Simulation summary

Task: estimate the GGA-PBE result for Ta2NbCN2 [P3m1, no. 156].
Answer: formation energy -0.9 eV per atom